DFT results

## Mo<sub>3</sub>N<sub>4</sub>W (P3m1, No. 156), ε<sub>biax</sub> = -1.6% in the (0001) plane
PET-OMat-S (machine-learned potential) results
elastic strain energy: 11.91 meV/atom
mean in-plane stress σ<sub>∥</sub> (positive = tensile): -12.07 GPa

## SiTi (Cmmm, No. 65), uniaxially strained by -2.4% along [001], zero transverse strain
PBE results
remark: doubtful
elastic strain energy: 7.766 meV/atom

## GeSi<sub>5</sub> (C2/m, No. 12), +2% uniaxial strain parallel to [010]
PET-OMAD-S (machine-learned potential) results
elastic strain energy: 2.986 meV/atom
uniaxial stress σ (positive in tension): 2.335 GPa

## Al<sub>8</sub>AsP<sub>4</sub>Sb<sub>3</sub> (R3m, No. 160), ε<sub>biax</sub> = -4.5% in the (0001) plane
PET-OMAD-S (machine-learned potential) results
elastic strain energy: 42.84 meV/atom
mean in-plane stress σ<sub>∥</sub> (positive = tensile): -6.669 GPa

## PdNiGe2 (P21/m), +1% biaxial strain in the (001) plane
PET-OMAD-S (machine-learned potential) results
elastic strain energy: 1.658 meV/atom
mean in-plane stress σ<sub>∥</sub> (positive = tensile): 1.756 GPa

## HfO<sub>9</sub>Pb<sub>3</sub>Ti<sub>2</sub> (P-3m1, No. 164), ε<sub>biax</sub> = -2% in the (10-10) plane
PBE results
elastic strain energy: 8.659 meV/atom
mean in-plane stress σ<sub>∥</sub> (positive = tensile): -5.020 GPa

## Nb<sub>2</sub>O<sub>9</sub>Pb<sub>3</sub>Zr (P4mm, No. 99), uniaxially strained by +1.6% along [001], zero transverse strain
MACE-MPA-0 (machine-learned potential) results
elastic strain energy: 1.785 meV/atom
uniaxial stress σ (positive in tension): 2.300 GPa

## half-Heusler LuNiSb (F-43m), +3.6% biaxial strain in the (111) plane
PBEsol results
elastic strain energy: 30.19 meV/atom
mean in-plane stress σ<sub>∥</sub> (positive = tensile): 6.515 GPa

## F<sub>6</sub>LiMg<sub>2</sub>Na (Amm2, No. 38), ε<sub>biax</sub> = -1% in the (100) plane
PBEsol+D3 results
elastic strain energy: 0.847 meV/atom
mean in-plane stress σ<sub>∥</sub> (positive = tensile): -1.345 GPa

## Br<sub>2</sub>Cs<sub>2</sub>I<sub>4</sub>Sn (Imm2, No. 44), uniaxially strained by +1.6% along [001], zero transverse strain
PET-OMAD-S (machine-learned potential) results
elastic strain energy: 0.522 meV/atom
uniaxial stress σ (positive in tension): 0.253 GPa

## rock-salt PbSe (Fm-3m), -1.6% biaxial strain in the (001) plane
GFN1-xTB (tight binding) results
elastic strain energy: 12.49 meV/atom
mean in-plane stress σ<sub>∥</sub> (positive = tensile): -5.020 GPa

## coesite (SiO2) (C2/c), -3% biaxial strain in the (001) plane
Vashishta (force field) results
elastic strain energy: 6.477 meV/atom
mean in-plane stress σ<sub>∥</sub> (positive = tensile): -3.035 GPa

## InLiO (P4/mmm, No. 123), ε<sub>biax</sub> = -1.6% in the (110) plane
PET-MAD-S 1.6 (machine-learned potential) results
elastic strain energy: 5.729 meV/atom
mean in-plane stress σ<sub>∥</sub> (positive = tensile): -1.502 GPa

## Be<sub>3</sub>O<sub>3</sub>SeZn (Pm, No. 6), -0.75% uniaxial strain parallel to [100]
PBEsol results
elastic strain energy: 0.303 meV/atom
uniaxial stress σ (positive in tension): -1.087 GPa

## Co<sub>4</sub>GeSi<sub>3</sub> (P2<sub>1</sub>, No. 4), uniaxially strained by +3.6% along [010], zero transverse strain
GFN1-xTB (tight binding) results
elastic strain energy: 11.52 meV/atom
uniaxial stress σ (positive in tension): 7.761 GPa

## TaW3Si8 (Pmmm), +3% biaxial strain in the (001) plane
SevenNet-l3i5 (machine-learned potential) results
elastic strain energy: 31.67 meV/atom
mean in-plane stress σ<sub>∥</sub> (positive = tensile): 11.69 GPa